Calculated properties

Formula, Space group, Method, Remark, Conduction-band effective mass [m0]
Ba2AuAs, R-3m, LDA, -, 0.21
Ag4Zn2Si2Se3S5, P1, PBEsol, -, 0.16
Sr3ZnO4, Cmmm, LDA, -, 0.30
Zn2BiSbO6, R-3, r2SCAN, -, 0.35
Pb6CdS7, I4/mmm, r2SCAN+rVV10, -, 0.26
CsK3Au2Sb2, Pm, PBEsol, -, 0.33
Mg3InAlS6, R3m, LDA, -, 0.24
MgPb3S2Se2, Pmm2, HISS, -, 0.15
NaLiZnSe2, P3m1, PBEsol, -, 0.13
SnSi5C6, P3m1, AM05, -, 0.44
InIBr2, Cm, r2SCAN+rVV10, doubtful, 0.42
Li2CdGeSe4, I-42m, r2SCAN, -, 0.41